Calculated properties

| formula | symmetry | system | observed | functional | E_f [eV atom⁻¹] |
|---|---|---|---|---|---|
| CaLu₂O₄ | Pnma | - | - | r²SCAN | -3.65 |
| layered perovskite Sr2RuO4 | I4/mmm | - | - | r²SCAN | -2.35 |
| Sm₂PdO₄ | Cmce | - | - | r²SCAN | -2.85 |
| Ti3ON | C2/m | - | - | r²SCAN | -1.94 |
| Li2Nd3In4 | Amm2 | - | - | r²SCAN | -0.57 |
| VRu₃ | P6₃/mmc | - | - | r²SCAN | -0.12 |
| Ti₃Zn₂Ga | Cmmm | - | - | r²SCAN | -0.37 |
| Li₂SnCl₆ | P3̄1m | - | - | r2SCAN+rVV10 | -1.59 |
| ZnMn₁₁O₁₆ | C222 | - | - | r2SCAN+U | -2.04 |
| ScInS₃ | Cmc2₁ | - | - | HSE06+D3 | -1.42 |
| Ti₅S₄ | I4/m | - | - | r²SCAN | -1.42 |
| Fe₁₇Ni₁₂ | I4̄3m | - | - | r²SCAN | -0.01 |
| AlGeP | P3m1 | - | - | r²SCAN | -0.43 |
| Ca₂IrN₂ | I4/mmm | - | - | r²SCAN | -0.81 |
| BaAlBO₄ | Cm | - | - | r2SCAN+rVV10 | -3.13 |
| YMgSb | I4/mmm | - | - | r2SCAN+rVV10 | -0.87 |
| dicalcium aluminate | Ima2 | - | Ca2Al2O5 (phase not stated): formation enthalpy -707 kcal/mol, or -3.41 eV/atom (298 K) | r²SCAN | -3.31 |
| Te₁₇Se₁₂ | P1 | - | - | r2SCAN+rVV10 | 0.10 |
| Ba₂Pd₃Si₅ | Ibam | - | - | r²SCAN | -0.58 |
| cubic strontium magnesium tungstate | - | spin polarization neglected | - | r²SCAN | -3.03 |
| A15 V₃Ni | - | - | - | r2SCAN+rVV10 | -0.17 |
| ScPdGa | Pnma | - | - | r²SCAN | -0.89 |
| Ca2MoO5 | P1 | - | - | HSE | -2.59 |
| Mn₅ZnGa₄ | P4/mmm | - | - | r²SCAN | -0.20 |